monteponite (cadmium oxide), (001) facet, 7.1 Å film | SOGGA | surface energy 0.70 J/m²; vs observed: CdO (Fm-3m): mean surface energy = 0.5 J/m² (rough surface enthalpy from heat of dissolution of powder, heat of solution calorimetry)